Calculated properties

Formula & Symmetry & Case & Theory & Remark & Smallest-magnitude principal value of the ²⁹Si hyperfine tensor [MHz] & ²⁹Si hyperfine parameter A_2 (principal values ordered by magnitude) [MHz] & ²⁹Si A-tensor eigenvalue of greatest magnitude [MHz] \\
\hline
4H-carborundum & - & pair made of an O dopant on a C site and a B dopant on a C site (O_C–B_C), 4H polytype, charge 0, spin 1/2, on the hexagonal site of C and the quasi-cubic site of C, about Cs symmetry, nucleus: Si with 4 C at 1.86 to 1.90 Å, 3.09 Å from the atom with the most spin, mean of 2 alike & HSE06 hybrid DFT & the isotropic part lacks core polarization & -26.2 & -26.8 & -29.9 \\
diamond cubic elemental silicon & Fd-3m & Co substitutional (Co_Si), charge 0, spin 1/2, about C3v symmetry, nucleus: Si with 4 Si at 2.34 to 2.36 Å, 3.91 Å from the atom with the most spin, mean of 3 alike & HSE06 hybrid DFT & not fully relaxed; may be spin-contaminated; the isotropic part lacks core polarization & -15.9 & -17.1 & -25.7 \\
beta-trisilicon tetranitride & - & pair made of a N vacancy and Si on the N site (V_N–Si_N), charge -1, spin 1/2, on the N site with 3 Si at a mean 1.74 Å and the N site with 3 Si at a mean 1.74 Å, about C1 symmetry, nucleus: Si with 3 N at 1.74 to 1.78 Å and 1 Si at 2.21 Å, 4.73 Å from the atom with the most spin & HSE06 hybrid DFT & this charge is never the stable one; the isotropic part lacks core polarization & -175 & -176 & -217 \\
low quartz (silicon(IV) oxide) & - & B dopant on a Si site (B_Si), charge 0, spin 1/2, about C1 symmetry, nucleus: Si with 4 O at 1.60 to 1.66 Å, 1.66 Å from the atom with the most spin & HSE06 hybrid DFT & the isotropic part lacks core polarization & 37.7 & 40.0 & 40.9 \\